{"formula": "Sc3GeN2", "sg": "P-3m1", "xc": "r2SCAN", "heat of formation [eV atom⁻¹]": -1.70}
{"formula": "SiPN3", "sg": "P21", "xc": "r2SCAN", "bulk modulus B_0 [GPa]": 148}
{"formula": "MgZn4O5", "sg": "Cmc21", "xc": "DD-r²SCANH with spin-orbit coupling", "excess of the smallest direct bandgap over the fundamental bandgap at the DD-r2SCANH level [eV]": 0.00}
{"formula": "Mg2Ga5", "sg": "I4/mmm", "xc": "r2SCAN", "average volume per atom [A^3/atom]": 18.5}
{"formula": "NiAs-type scandium monotelluride", "sg": "P63/mmc", "xc": "vdW-DF3-opt2", "magnetic moment [μB/atom]": 0.00}
{"formula": "Gd3CuO6", "sg": "P-1", "xc": "r²SCAN+U", "bulk modulus B_0 [GPa]": 137}
{"formula": "delafossite YCuO2", "sg": "R-3m", "xc": "r2SCAN", "crystallographic density D_x [g/cm3]": 5.00, "formation energy ΔE_cp relative to the most competing phases [meV atom⁻¹]": 21, "cohesive energy [eV atom⁻¹]": 6.02}
{"formula": "Zr2Te3", "sg": "R-3", "case": "(2-1-16) surface", "xc": "r2SCAN", "work function [eV]": 4.04}